With DFT-LDA, we obtain for the (11-20) face of NiSn in No. 194 (13.7 Å film) a work function of 4.77 eV. With hybrid DFT (HSE06), we obtain for a (11-20)-oriented film of InAu2SbBi2 (about 9 Å thick (on the ordered crystal's own axes)) a work function of 4.28 eV.